First-principles data

Calculations on In₂Al₂Te₅S [Cm] with rVV10 (remark: doubtful: the cell and its end members may not have kept one structure) yield a ΔE_mix vs. C2/m InAlS₃ and C2/m InAlTe₃ of 21.63 meV atom⁻¹.